{"compound": "single Br atom adsorbed on a suspended 2H-WS2 monolayer", "method": "hybrid DFT (HSE06)", "remark": "a charge is only barely stable", "thermodynamically stable charge state with the Fermi level at mid-gap [e]": 0.00, "highest accessible stable charge state q [e]": 1, "lower limit of the stable charge-state range [e]": -1}
{"compound": "Mo_W–H_ad complex in free-standing monolayer 2H-WSe2", "method": "dielectric-dependent range-separated hybrid r²SCAN", "thermodynamically stable charge state with the Fermi level at mid-gap [e]": 0.00, "highest accessible stable charge state q [e]": 1, "lower limit of the stable charge-state range [e]": -1}
{"compound": "Ga on S's site in free-standing monolayer 2H-MoS2", "method": "hybrid DFT (HSE06)", "thermodynamically stable charge state with the Fermi level at mid-gap [e]": 0.00, "highest accessible stable charge state q [e]": 1, "lower limit of the stable charge-state range [e]": -1}